Calculated properties

compound  space group  case  theory  magnetic moment of Cr (at the transition state) [μB]
nickel monosilicide  Pnma  $\mathrm{Cr_{i}}$ migration, c > a > b  optB86b-vdW on r2SCAN geometries  1.80
Mo3Al  Pm-3n  Cr migration by the vacancy mechanism, on Mo's site, paired with a vacancy of Mo  optB86b-vdW on r2SCAN geometries  0
niobium subnitride  P$\bar{3}$1m  Cr diffusion via vacancies, occupying the Nb lattice site, associated with a missing Nb atom  optB86b-vdW on r2SCAN geometries  0